First-principles data

## a-SiO<sub>2</sub> with 4.1 OH/nm², reaction O-H* + (O)2InMe* → (O)3In* + CH4 (later ligand exchange; following O-H* + InMe3 → O-InMe2* + CH4 and then O-H* + O-InMe2* → (O)2InMe* + CH4; the grafted In is bonded to two O of the surface), 1.45 nm² slab cell
ωB97M-V//r2SCAN+rVV10 results
remark: not checked against measurements; may be largely strain; one patch of a glass that a learned potential made
reaction energy (to the separated products): 0.46 eV

## the reaction Ti(Cp)* + H* → Ti* + CpH* on Si-terminated TiSi(210) (axes b < c < a)
r2SCAN+rVV10//rev-vdW-DF2 results
remark: this method puts whole depositions too far uphill
reaction energy (each species adsorbed separately): 2.37 eV

## RuCl₂(CO)₃ + AlCl₃ → RuCl(CO)₃ + AlCl₄ reaction with all species adsorbed on Al-terminated RuAl(100)
optB88-vdW//rev-vdW-DF2 results
remark: this method puts whole depositions too far uphill
reaction energy (each species adsorbed separately): -0.67 eV

## 4H-SiC(0001), with one H on each top Si atom, reaction RuO4 → RuO3(H)* + O(H)* (in which its Ru-O bond parts, with what it took from the surface in brackets), 0.98 nm² cell
HSE06-D3(BJ)//r2SCAN+rVV10 with a ωB97M-V cluster correction results
remark: not checked against measurements; a structure isn't fully relaxed; on the hexagonally stacked one of this polytype's two terraces
reaction energy (from the separated reactants to the adsorbed products): -7.24 eV

## reaction Rh(EtCp)(chd)* → Rh(chd)* + (EtCp)* on Rh(211), chd: 1,3-cyclohexadiene
r2SCAN+rVV10//rev-vdW-DF2 results
remark: this method puts whole depositions too far uphill; the slab's lower magnetic state isn't used
reaction energy (each species adsorbed separately): -1.68 eV

## Al(C<sub>2</sub>H<sub>5</sub>)<sub>3</sub>* + Ti(CH<sub>3</sub>)Cl<sub>3</sub>* -> Al(C<sub>2</sub>H<sub>5</sub>)<sub>3</sub>Cl* + Ti(CH<sub>3</sub>)Cl<sub>2</sub>* on γ-TiAl(110) with Al termination
r2SCAN+rVV10//rev-vdW-DF2 results
remark: this method puts whole depositions too far uphill; the energy of spin polarization is rev-vdW-DF2's; the slab's lower magnetic state isn't used
reaction energy (each species adsorbed separately): 0.70 eV

## decomposition step of surface-bound cyclic C(CHCH<sub>3</sub>)CHCHCHCH to cyclic C(CHCH<sub>2</sub>)CHCHCHCH plus adsorbed H on Ru(10-11)
RPBE//rev-vdW-DF2 results
remark: not checked against measurements
reaction energy (each species adsorbed separately): -0.25 eV

## elementary step MoOCl<sub>4</sub>* + H* → MoOCl<sub>3</sub>* + HCl* on hexagonal MoSi<sub>2</sub>(10-11) with Si termination
optB88-vdW//rev-vdW-DF2 results
remark: this method puts whole depositions too far uphill
reaction energy (each species adsorbed separately): 0.64 eV

## reaction Ru(Me-amd)2* + H* → Ru(Me-amd)* + HMe-amd* on Ru/Si-terminated CsCl-type RuSi(110), HMe-amd: N,N'-dimethylacetamidine, Me-amd: N,N'-dimethylacetamidinate
r2SCAN+rVV10//rev-vdW-DF2 results
remark: this method puts whole depositions too far uphill
reaction energy (each species adsorbed separately): 1.06 eV

## a-Si<sub>2</sub>N<sub>2</sub>O (NH<sub>2</sub>: 1.7 nm⁻², OH: 3.4 nm⁻², NH: 3.4 nm⁻²), reaction N-H* + Ru(EtCp)2 → N-Ru(EtCp)* + EtCpH (Ru(EtCp)2 = bis(ethylcyclopentadienyl)ruthenium), lateral cell area: 1.18 nm²
ωB97M-V//r2SCAN+rVV10 results
remark: not checked against measurements; its edge-sharing tetrahedra may be unusually reactive; one patch of a glass that a learned potential made; the slab has a lower form
reaction energy (from the separated reactants to the adsorbed products): 0.81 eV
reaction energy (from the separated reactants to the separated products): 2.61 eV
reaction energy (from the separated reactants to the separated products, with the surface annealed): 2.13 eV
desorption energy of the gaseous product: 1.80 eV

## decomposition of adsorbed CCC to adsorbed C2 and adsorbed atomic carbon on the Mo(111) surface
rev-vdW-DF2 results
remark: not checked against measurements
reaction energy (each species adsorbed separately): -1.10 eV

## Si(100)-2×1:H, with a single H on every dimer atom, reaction Si-H* + Ru(PhEt)(Et-chd) → Si-Ru(PhEt)(Et-chd·H)* (Ru(PhEt)(Et-chd) = (1-ethyl-1,4-cyclohexadiene)(ethylbenzene)ruthenium), lateral cell area: 1.18 nm²
r2SCAN+rVV10 results
remark: not checked against measurements
reaction energy (from the separated reactants to the adsorbed products, with the surface annealed): -0.88 eV